Computed values

Formula; Space group; Theory; Density ρ [g cm⁻³]; Energy relative to competing phases [meV atom⁻¹]; Cohesion energy [eV per atom]
SrZn2As2; I4/mmm; DFT (r2SCAN); 5.62; 78; 2.83